Simulation summary

| crystal | symmetry | functional | paramagnetic Curie temperature θp with 4f moments omitted [K] |
|---|---|---|---|
| Nd₂Co₂SiC | Immm | r²SCAN | -67 |